Relaxed structures from a DFT study of the aqueous cleavage of the Si-N bond of Si(OSiH3)2(NH2)-NHSiH3 (a cluster model of silicon oxynitride) by OH⁻ with N(CH3)4⁺; 3 further explicit waters, its parts already together

They can include metastable forms and fragments. Learned potentials proposed many of the starting structures.

The reactants' complex (4 C, 31 H, 3 N, 6 O and 4 Si atoms, singlet), relaxed in B3LYP-D4 in a continuum of water:
48
pbc="F F F"
N 2.871 0.291 2.237
Si 1.864 0.53 0.866
O 2.669 1.109 -0.437
Si 3.207 1.042 -1.983
O 1.26 -0.949 0.484
Si 1.62 -2.517 0.127
N 0.639 1.653 1.189
Si 0.283 3.116 0.349
O -0.976 0.865 3.402
C -2.249 -1.628 -1.811
N -1.989 -0.219 -2.252
C -2.487 0.734 -1.207
C -2.701 0.04 -3.545
C -0.516 -0.024 -2.445
O 1.103 -0.298 4.478
O -1.518 -1.129 1.856
O 0.05 -2.719 3.565
H 3.358 1.113 2.595
H 3.524 -0.494 2.215
H 2.538 -0.06 -2.715
H 2.909 2.331 -2.65
H 4.673 0.813 -1.984
H 2.228 -2.589 -1.224
H 2.572 -3.064 1.123
H 0.36 -3.292 0.146
H -1.682 1.308 3.893
H -1.018 3.625 0.851
H 0.183 2.911 -1.118
H 1.308 4.175 0.563
H 0.03 1.456 2.012
H -1.723 -1.798 -0.865
H -3.329 -1.756 -1.675
H -1.875 -2.308 -2.584
H -1.944 0.544 -0.275
H -3.561 0.563 -1.066
H -2.305 1.757 -1.556
H -2.329 -0.667 -4.295
H -2.494 1.071 -3.855
H -3.776 -0.102 -3.385
H -0.336 1.01 -2.757
H -0.169 -0.724 -3.214
H -0.017 -0.227 -1.493
H 1.76 -0.118 3.765
H 0.273 0.188 4.153
H -1.374 -0.322 2.473
H -0.851 -1.011 1.161
H -0.563 -2.293 2.924
H 0.501 -1.939 3.966

The products' complex (4 C, 31 H, 3 N, 6 O and 4 Si atoms, singlet), relaxed in B3LYP-D4 in a continuum of water:
48
pbc="F F F"
N -1.492 -0.68 2.991
Si -1.231 0.178 1.52
O -2.093 1.594 1.514
Si -2.683 2.875 0.684
O 0.352 0.665 1.587
Si 1.277 1.981 1.913
N 0.983 -2.547 2.729
Si 2.506 -1.722 2.696
O -2.916 0.239 -1.801
C 2.182 0.824 -3.613
N 1.259 0.39 -2.515
C 2.059 -0.178 -1.382
C 0.472 1.568 -2.026
C 0.32 -0.657 -3.036
O -1.552 -0.727 0.257
O 0.017 -2.941 0.034
O -3.509 -2.527 0.575
H -1.343 -0.184 3.869
H -2.342 -1.238 3.06
H -1.841 3.191 -0.496
H -2.701 4.051 1.589
H -4.069 2.602 0.23
H 1.306 2.25 3.373
H 0.739 3.179 1.22
H 2.654 1.719 1.436
H 0.943 -3.385 3.311
H 3.551 -2.7 3.093
H 2.578 -0.554 3.617
H 2.818 -1.228 1.334
H -3.825 0.312 -1.479
H 2.857 1.592 -3.215
H 2.752 -0.048 -3.954
H 1.58 1.232 -4.433
H 2.749 0.594 -1.023
H 1.371 -0.471 -0.584
H 2.615 -1.049 -1.749
H -0.107 1.973 -2.863
H -0.197 1.227 -1.231
H 1.172 2.319 -1.643
H -0.34 -0.967 -2.22
H -0.264 -0.223 -3.855
H 0.912 -1.507 -3.395
H -0.558 -2.132 0.053
H -2.397 -0.11 -1.019
H 0.42 -2.939 0.934
H 0.139 -1.978 2.897
H -2.789 -1.845 0.46
H -4.332 -2.019 0.555

An intermediate (4 C, 31 H, 3 N, 6 O and 4 Si atoms, singlet), relaxed in B3LYP-D4 in a continuum of water:
48
pbc="F F F"
N -2.093 -0.255 -0.667
Si -0.114 -0.124 -1.344
O 1.624 -0.004 -1.678
Si 2.532 -0.12 -3.019
O 0.096 -1.491 -0.372
Si 1.452 -2.328 0.01
N -0.069 1.447 -0.593
Si 1.311 2.475 -0.553
O -0.283 -2.804 -3.813
C -0.745 -1.111 3.064
N -0.338 0.261 3.512
C 0.976 0.617 2.884
C -1.375 1.257 3.088
C -0.205 0.282 5.004
O -0.677 1.783 -4.384
O -3.128 -0.68 -3.62
O -0.635 -0.37 -2.856
H -2.186 -0.195 0.35
H -2.484 -1.158 -0.944
H 2.19 0.902 -4.045
H 2.431 -1.456 -3.669
H 3.956 0.086 -2.639
H 2.431 -1.519 0.776
H 2.129 -2.904 -1.178
H 1.022 -3.457 0.878
H 0.674 -2.934 -3.883
H 0.868 3.74 0.105
H 1.845 2.857 -1.887
H 2.45 1.96 0.252
H -2.699 0.463 -1.071
H -0.811 -1.114 1.971
H 0.018 -1.825 3.398
H -1.716 -1.351 3.512
H 0.851 0.599 1.796
H 1.724 -0.12 3.198
H 1.261 1.621 3.218
H -2.333 0.977 3.542
H -1.063 2.25 3.432
H -1.447 1.24 1.996
H -1.174 0.019 5.444
H 0.095 1.291 5.313
H 0.558 -0.449 5.295
H -0.382 -1.872 -3.444
H -2.173 -0.561 -3.316
H -3.069 -0.789 -4.58
H -0.623 0.965 -3.799
H -0.914 1.839 -0.186
H 0.243 2.059 -4.5

An intermediate (4 C, 31 H, 3 N, 6 O and 4 Si atoms, singlet), relaxed in B3LYP-D4 in a continuum of water:
48
pbc="F F F"
N 0.232 0.521 3.69
Si 0.012 0.336 1.951
O -1.189 -0.95 2.248
Si -2.779 -1.023 1.931
O -1.173 1.291 1.201
Si -1.281 2.768 0.517
N 0.918 -0.799 0.989
Si 0.576 -2.476 0.871
O 2.289 -1.219 4.373
C -1.097 -1.123 -4.287
N -0.556 -0.32 -3.142
C 0.825 -0.796 -2.804
C -1.448 -0.489 -1.949
C -0.505 1.127 -3.529
O 2.488 1.966 -0.757
O 1.319 1.566 1.636
O 3.71 0.556 2.636
H -0.557 0.254 4.275
H 0.641 1.386 4.039
H -3.279 -2.35 2.387
H -3.117 -0.905 0.488
H -3.562 0.014 2.662
H -2.707 3.009 0.179
H -0.832 3.84 1.446
H -0.484 2.872 -0.731
H 2.023 1.827 0.11
H -0.694 -2.829 0.185
H 1.669 -3.069 0.042
H 0.598 -3.211 2.166
H 1.502 -0.641 4.136
H -0.437 -0.986 -5.152
H -1.123 -2.178 -3.989
H -2.107 -0.764 -4.515
H 1.201 -0.202 -1.964
H 1.464 -0.664 -3.685
H 0.769 -1.855 -2.527
H -1.497 -1.554 -1.699
H -1.024 0.071 -1.11
H -2.445 -0.108 -2.202
H 0.157 1.233 -4.396
H -1.521 1.456 -3.779
H -0.121 1.701 -2.679
H 3.366 -0.125 3.252
H 2.104 -2.072 3.952
H 1.22 2.402 2.112
H 1.774 2.058 -1.404
H 1.794 -0.488 0.578
H 2.887 0.942 2.25

An intermediate (4 C, 31 H, 3 N, 6 O and 4 Si atoms, singlet), relaxed in B3LYP-D4 in a continuum of water:
48
pbc="F F F"
N -0.146 1.236 -3.22
Si -0.093 1.193 -1.505
O -0.215 2.922 -1.35
Si -1.222 3.915 -0.548
O 1.383 1.145 -0.687
Si 2.383 2.338 -0.172
N 0.216 -0.841 -1.656
Si 1.878 -1.318 -2.085
O -2.876 -1.408 -0.768
C 1.469 -0.707 2.213
N 0.199 -0.406 2.949
C -0.164 1.035 2.748
C 0.391 -0.676 4.41
C -0.901 -1.276 2.42
O -0.689 -4.387 -3.499
O -1.44 0.91 -0.565
O -1.857 -2.116 -3.018
H -0.209 0.426 -3.827
H -0.334 2.105 -3.709
H -1.253 3.65 0.915
H -0.745 5.311 -0.742
H -2.62 3.841 -1.055
H 1.767 3.186 0.879
H 3.573 1.672 0.416
H 2.839 3.206 -1.286
H -1.148 -3.491 -3.34
H 2.671 -1.495 -0.852
H 1.816 -2.618 -2.802
H 2.494 -0.322 -2.982
H -2.519 -1.726 -1.681
H 2.267 -0.079 2.626
H 1.709 -1.768 2.35
H 1.32 -0.476 1.154
H 0.659 1.656 3.12
H -1.084 1.243 3.306
H -0.322 1.205 1.678
H 0.658 -1.731 4.538
H -0.547 -0.453 4.932
H 1.197 -0.031 4.78
H -1.03 -1.064 1.353
H -1.823 -1.044 2.967
H -0.62 -2.324 2.572
H 0.014 -1.212 -0.722
H -2.621 -2.098 -0.139
H -1.893 0.033 -0.591
H 0.258 -4.187 -3.467
H -0.513 -1.285 -2.276
H -2.277 -1.689 -3.779
